At the PBEsol level, ScLa2FeO6 [R-3] (remark: not the ground state) shows an average distance between La and its 6 nearest neighbours of 2.566 Å.